Calculated properties

With optB88-vdW, we obtain for anhydrite (calcium sulfate) (No. 63) a mean electron mass of 0.52 m_e.
With PBEsol+U, we obtain for monoclinic HfSi3O8 (No. 5) (lattice fixed to that of GeSi3O8) a mean electron mass of 0.55 m_e.
With rev-vdW-DF2, we obtain for orthorhombic HfSn3O8 (No. 47) (shear strain of +2.25% between the [100] and [001] directions) a mean electron mass of 0.23 m_e.
With PBE, we obtain for CsGeBrI2 (Cm) a mean electron mass of 0.32 m_e.
With PBEsol, we obtain for Ba2Zr2Ti3O12 (R-3) (+4.5% uniaxial strain along [11-20], other dimensions held) a mean electron mass of 2.15 m_e.
Calculations on GeSi5C5Sn (R3) with RPBE yield a mean electron mass of 0.36 m_e.
With PBE, we obtain for α-sodium disulfide (under uniaxial strain of +1% in the [11-20] direction) a mean electron mass of 0.36 m_e.
With PBEsol, we obtain for rhombohedral ordered Al0.8Ga0.2N (No. 160) ((0001) in-plane biaxial strain of -1.6%) a mean electron mass of 0.38 m_e.
With GFN1-xTB (tight binding), we obtain for trigonal MoSSe (No. 156) ((0001) in-plane biaxial strain of -0.75%) (remark: doubtful: it relaxed to a cell whose proportions differ from the given one's by over 8%) a mean electron mass of 0.81 m_e.
Calculations on monoclinic Sc2InAl3Mg3O12 (No. 8) (+1.5% biaxial strain parallel to (001), zero out-of-plane strain) with PBEsol yield a mean electron mass of 0.39 m_e.
Calculations on tetragonal ordered Zn2Ge0.5Si0.5O4 (No. 82) (under uniaxial strain of +1% in the [110] direction) with PBE yield a mean electron mass of 0.29 m_e.
Calculations on trigonal ScYAl2O6 (No. 164) ((11-20) in-plane biaxial strain of +0.8%) with LDA yield a mean electron mass of 0.43 m_e.
Calculations on YSc4GaN6 (Cm) (on the lattice of YSc4InN6) with AM05 yield a mean electron mass of 0.30 m_e.
Calculations on orthorhombic LaZrNO2 (No. 51) with revPBE yield a mean electron mass of 0.53 m_e.
With r2SCAN+D3(BJ), we obtain for InTaS2Se2 (Pm) (remark: doubtful) a mean electron mass of 0.71 m_e.
Calculations on a sheet of YInTe2Cl2 (+2.4% biaxial strain in its plane) with PBE yield a mean electron mass of 0.83 m_e.
Calculations on orthorhombic LiScBr4 (No. 65) with LDA (remark: doubtful) yield a mean electron mass of 1.32 m_e.
Calculations on tetragonal ordered CaZr0.5Ti0.5O3 (No. 123) with MS2 yield a mean electron mass of 0.63 m_e.
Calculations on NaAlTe2 (I4/mcm) (-0.5% biaxial strain in the (001) plane) with GLLB-SC yield a mean electron mass of 0.32 m_e.
With PBE+D3(BJ), we obtain for TaVO5 (P21/m) (remark: doubtful: the cell's symmetry or starting geometry may have kept it from a lower structure) a mean electron mass of 1.71 m_e.
Calculations on rhombohedral ordered Rb0.5K0.5O4Br (No. 160) with PBE+D3(BJ) yield a mean electron mass of 0.63 m_e.
Calculations on Mn2ZrTiO6 (R3) with LDA (remark: doubtful) yield a mean electron mass of 2.19 m_e.
Calculations on orthorhombic ordered Hf0.25Zr0.75O2 (No. 47) (pressurized to 3 GPa) with r2SCAN yield a mean electron mass of 0.88 m_e.
With rev-vdW-DF2, we obtain for orthorhombic ScBN2 (No. 25) a mean electron mass of 0.53 m_e.
Calculations on Al2AsSb (R3m) with PBE yield a mean electron mass of 0.08 m_e.
With PBEsol, we obtain for rhombohedral LaAlO3 (R-3c) a mean electron mass of 0.79 m_e.
With PBEsol, we obtain for rhombohedral InAlO3 (No. 148) a mean electron mass of 0.27 m_e.
Calculations on K2AgF3 (P-3m1) with PBE yield a mean electron mass of 0.69 m_e.
Calculations on GeFCl (P4/nmm) with LDA yield a mean electron mass of 0.41 m_e.
With PBE, we obtain for monoclinic YScGaN3 (No. 12) (lattice fixed to that of YScAlN3) a mean electron mass of 0.35 m_e.
With RPBE, we obtain for β-silicon nitride ((0001) in-plane biaxial strain of +2%) (remark: doubtful) a mean electron mass of 0.73 m_e. In the lab, Si3N4 (amorphous) shows an electron mass of 0.5 m_e (film, approximate value).
With PBEsol, we obtain for monoclinic ordered CdBiS2I0.5Br0.5 (No. 8) (+3.6% biaxial strain parallel to (001), zero out-of-plane strain) a mean electron mass of 0.31 m_e.